Formula  System  Theory  I-H distance (bond that the reaction breaks) [Å]  I-H Mayer bond order (bond that the reaction breaks)  Cu-I distance (bond that the reaction forms) [Å]  Cu-I Mayer bond order (bond that the reaction forms)  Cu-H distance (bond that the reaction forms) [Å]  Cu-H Mayer bond order (bond that the reaction forms)
reactant complex of the gas-phase oxidative addition CuCp + HI → CuHCpI  total electron spin 0  ωB97X-D3(BJ)  1.61  0.95  2.44  0.61  3.17  0.00